Simulation summary

Task: estimate the r2SCAN result for orthorhombic hafnium nitride iodide [Pmmn] (remark: or more).
Answer: electron mass in the heaviest direction 50 mₑ

Q: What does r2SCAN give for orthorhombic TiCa2O4 [Pmc2_1] (remark: or more)?
A: The electron mass in the heaviest direction is 50 mₑ.

Q: What does r²SCAN+D4 give for tetragonal molybdenum(VI) oxide [I4mm] (remark: or more)?
A: The electron mass in the heaviest direction is 50 mₑ and the hole mass in the heaviest direction is 50 mₑ.

Task: estimate the r²SCAN+rVV10 result for TlGe2I5 [I4/mcm] (remark: or more).
Answer: electron mass in the heaviest direction 50 mₑ

Q: What does r²SCAN+U+rVV10 give for rhombohedral sodium manganese trichloride [R-3] (remark: or more)?
A: The electron mass in the heaviest direction is 50 mₑ and the hole mass in the heaviest direction is 50 mₑ.

Q: What does r²SCAN+rVV10 give for V2O5 [P4/nmm] (remark: or more)?
A: The electron mass in the heaviest direction is 50 mₑ.

Q: What does r2SCAN give for tetragonal HfBaN2 [P4/nmm] (remark: or more)?
A: The electron mass in the heaviest direction is 50 mₑ.

Task: estimate the r2SCAN result for tetragonal Ta2BaLi2O7 [I4/mmm] (remark: or more).
Answer: electron mass in the heaviest direction 50 mₑ

Task: estimate the r²SCAN+U result for O3-sodium ferrite (remark: or more).
Answer: electron mass in the heaviest direction 50 mₑ and hole mass in the heaviest direction 50 mₑ

Task: estimate the r²SCAN+D4 result for tetragonal ordered W0.5Mo0.5O3 [P4mm] (remark: or more).
Answer: electron mass in the heaviest direction 50 mₑ and hole mass in the heaviest direction 50 mₑ

Q: What does r2SCAN give for orthorhombic rubidium bismuth molybdate [Pccm] (remark: or more)?
A: The electron mass in the heaviest direction is 50 mₑ and the hole mass in the heaviest direction is 50 mₑ.

Task: estimate the a calculation of effective masses (r²SCAN on HSE06's structure, without spin-orbit coupling) result for orthorhombic TaBa2O3N [Immm] (remark: or more).
Answer: electron mass in the heaviest direction 50 mₑ

Q: What does a calculation of effective masses (r²SCAN on HSE06+D3's structure, without spin-orbit coupling) give for hexagonal molybdenum sulfide selenide [P-6m2] (remark: or more)?
A: The electron mass in the heaviest direction is 50 mₑ.

Task: estimate the r2SCAN result for tetragonal Y2CaH4O2 [I4/mmm] (remark: or more).
Answer: electron mass in the heaviest direction 50 mₑ

Task: estimate the r2SCAN result for tetragonal barium iron tantalate [P4/mmm] (remark: or more).
Answer: electron mass in the heaviest direction 50 mₑ and hole mass in the heaviest direction 50 mₑ

Q: What does r²SCAN+rVV10 give for GaPBr [P-3m1] (remark: or more)?
A: The electron mass in the heaviest direction is 50 mₑ.